Calculated properties

Calculations on gaseous IrO2F2 (name: difluorodioxoiridium) with ωB97M-V//ωB97X-D3(BJ) yield an O 2p character of the orbital vacated on vertical ionization of 53 %, an Ir 5d character of the orbital vacated on vertical ionization of 40 %, a F 2p character of the orbital vacated on vertical ionization of 6 % and an rms radius of the orbital vacated by ionization without geometry relaxation of 1.5 Å.

With RPBE//r²SCAN+rVV10, we obtain for the reaction As (adatom) + Ge (top layer) → As (top layer) + Ge (adatom) (incorporation of an adatom) on clean Si(001)-2×1, with its top layer of Ge (2.36 nm² cell) (remark: not checked against measurements) a ΔE of incorporation (negative = energetically favorable) of -0.51 eV.

Calculations on the surface reaction CCHCHC(ads) + O(ads) → CCHCC(ads) + OH(ads) on W(110) with rev-vdW-DF2 (remark: this method missed its lab check) yield an Ea relative to separately adsorbed reactants of 2.35 eV.

Calculations on an O atom (bonded to 2 In and 1 Ga at 1.83 to 2.21 Å) in low-density amorphous InGaZnO4 (4.75 g/cm³) (defect-free quenched configuration #8) with HSE06 on r²SCAN geometries (remark: such values missed their lab check; a learned potential made the glass) yield a ¹⁷O NMR quadrupolar coupling parameter C_Q of 5.53 MHz.